| formula | space group | system | method | remark | result | experiment |
|---|---|---|---|---|---|---|
| CuN3 (cuprous azide) | No. 141 | - | HISS | - | theoretical electronic band gap at the HISS level 2.47 eV; theoretical HISS minimum direct gap minus fundamental gap 0.00 eV | CuN3 (I41/a): band gap = 4.17 eV |
| Bi3Ca4Gd | No. 188 | - | r2SCAN | - | shear modulus 25 GPa; Young's modulus 63 GPa | - |
| HfW7 | No. 123 | (100) surface plane | r2SCAN | - | E_surf 3.23 J/m^2 | - |
| BN2Zr4 | No. 63 | - | linear response in r2SCAN | - | electron-phonon coupling constant λ 0.36 | - |
| tetragonal yttrium disilicide | - | - | r2SCAN | - | ratio of the two largest principal plasma energies (smaller/larger) 0.85; solar absorptance of a flat surface 32 %; visible light transmission (VLT) at 10 nm film thickness 23 %; negative of the ratio of the real to the imaginary part of the permittivity at 633 nm 0.60; reflectivity at 633 nm 67 %; reflectance difference between polarizations at 633 nm 13 points | - |
| spinel ZnFe2O4 | Fd-3m | - | Boltzmann equation in the hybrid HSE06 | without scattering by spins | max-to-min anisotropy ratio of the phonon thermal conductivity at room temperature from HSE06 BTE calculations 1.00; lowest principal lattice thermal conductivity (LTC) at room temperature from an HSE06 phonon BTE calculation 17.49 W m⁻¹ K⁻¹; average κL at room temperature (HSE06, BTE) 17.49 W m⁻¹ K⁻¹; directionally averaged HSE06 κL at room temperature with 20 nm grains 4.1 W m⁻¹ K⁻¹ | thermal conductivity = 0.0406 W/(cm K) (ceramic, 293 K, sintered at 1300 C) |
| Mg3S2Se | No. 9 | - | perturbation theory (r2SCAN) | - | ion-clamped dielectric constant passed to AMSET 3.9 | - |
| Aurivillius-phase BBN | - | - | HSE06 | - | theoretical smallest direct band-gap energy Eg,dir 3.24 eV; crystal density 7.72 g cm⁻³ | - |
| HfZr | No. 187 | - | r2SCAN | - | bulk modulus K 103 GPa | - |
| Cu2S3SiTeZn | No. 8 | - | r2SCAN's bands fitted to HSE06's (with spin-orbit coupling) | - | energy gap Eg of the band structure used, at the HSE06+SOC level 1.84 eV | - |
| Rb2PtO2 | Immm | temperature: 300 | r2SCAN | - | κL along c at room temperature (r2SCAN-BTE) 1.43 W m⁻¹ K⁻¹ | - |
| CrHf4N5 | No. 166 | - | r2SCAN | - | shear modulus 167 GPa; Young's modulus 415 GPa | - |